Simulation summary

- clean Si(100)-p(2×2) (buckled dimers) + 13.5 F/nm², one impact of a neutral 5 eV F atom, normal impact, aimed 0.1 Å from the top Si atom, perpendicular distances of the path 1.30 Å to F 0.8 Å above the top and 1.50 Å to F 0.6 Å above the top, slab temperature 0 K, depth zero at the host's highest atom, positive into the slab, negative above: r²SCAN molecular dynamics (remark: the total energy wasn't well conserved; one trajectory, not a mean) slab kinetic energy at 1.2 fs 0.00 eV, slab kinetic energy at 9.8 fs 0.02 eV, slab kinetic energy at 18.3 fs 0.25 eV, slab kinetic energy at 28.9 fs 2.90 eV, slab kinetic energy at 30.4 fs 3.24 eV, slab kinetic energy at 41.3 fs 3.09 eV
- monoclinic HfO$_2$($\bar{1}$11) after fluorination to a coverage of 18.3 F/nm², one impact of a neutral 25 eV Xe atom, polar angle 0°, aim 0.1 Å from highest Hf, trajectory clearing F at 1.8 Å above the top by 0.54 Å and Hf at the top by 0.10 Å, T$_{slab}$ = 0 K, depth origin at the host's highest atom, positive downward: r²SCAN molecular dynamics (remark: the total energy wasn't well conserved; one trajectory, not a mean) slab kinetic energy at 1.3 fs 0.00 eV, slab kinetic energy at 11.6 fs 0.00 eV, slab kinetic energy at 22.3 fs 0.04 eV, slab kinetic energy at 33.2 fs 1.20 eV, slab kinetic energy at 47.1 fs 8.26 eV, slab kinetic energy at 63.7 fs 8.57 eV
- WS$_2$ monolayer, one impact of a neutral 5 eV H atom, 0° incidence (along the surface normal), flight line 0.49 Å from S at the top and 1.42 Å from W 1.6 Å beneath the top, slab temperature 0 K, depth = distance below the highest host atom, negative if above: r²SCAN molecular dynamics (remark: one trajectory, not a mean) slab kinetic energy at 75.2 fs 0.05 eV
- W(110) with 14.2 nm⁻² of F added to the clean surface, one impact of a neutral 25 eV Ar atom, incident along the normal, aimed at a point 0.1 Å from the middle of the widest gap between the top atoms, on a line that passes 1.92 Å from F 1.6 Å above the top and 1.74 Å from F 1.2 Å above the top, slab at 0 K, depths below the host's highest atom, negative above it: r²SCAN molecular dynamics (remark: one trajectory, not a mean) slab kinetic energy at 132.1 fs 5.28 eV
- free monolayer of h-BN, one impact of a neutral 15 eV Ar atom, incident along the normal, aimed at a point 0.1 Å from the middle of the widest gap between the top atoms, on a line that passes 1.35 Å from N at the top and 1.38 Å from B at the top, slab at 0 K, depths below the host's highest atom, negative above it: r²SCAN molecular dynamics (remark: one trajectory, not a mean) slab kinetic energy at 129.5 fs 7.09 eV
- α-quartz SiO$_2$(0001) with 9.7 geminal silanol groups/nm², dosed with 5.6 HCl/nm², one impact of a neutral 25 eV Ar atom, incident along the normal, on a line that passes 1.41 Å from Cl 2.6 Å above the top and 1.92 Å from H 2.7 Å above the top, slab at 0 K, depths below the host's highest atom, negative above it: r²SCAN molecular dynamics (remark: the total energy wasn't well conserved; one trajectory, not a mean) slab kinetic energy at 34 fs 7.29 eV, slab kinetic energy at 41.3 fs 7.82 eV, slab kinetic energy at 86.8 fs 10.64 eV, slab kinetic energy at 234.8 fs 8.70 eV, slab kinetic energy at 341.4 fs 6.80 eV, slab kinetic energy at 467.9 fs 4.17 eV
- restructured bare β-Si$_3$N$_4$(0001) surface, one impact of a neutral 15 eV Ar atom, normally incident, aimed 1.78 Å from N at depth 0.8 Å and 0.46 Å from Si at depth 1.9 Å, substrate temperature 0 K, depths relative to the highest substrate atom, negative above it: r²SCAN molecular dynamics (remark: one trajectory, not a mean) slab kinetic energy at 177.8 fs 3.07 eV
- Mo(110) with 0.5 ML O in threefold hollows, (2×1), one impact of a neutral 25 eV Kr atom, incident along the normal, on a line that passes 0.97 Å from Mo 0.1 Å below the top and 1.70 Å from Mo at the top, slab at 0 K, depths below the host's highest atom, negative above it: r²SCAN molecular dynamics (remark: one trajectory, not a mean) slab kinetic energy at 1.3 fs 0.00 eV, slab kinetic energy at 9.8 fs 0.00 eV, slab kinetic energy at 18.4 fs 0.00 eV, slab kinetic energy at 27.1 fs 0.03 eV, slab kinetic energy at 36.3 fs 0.55 eV, slab kinetic energy at 40.7 fs 2.51 eV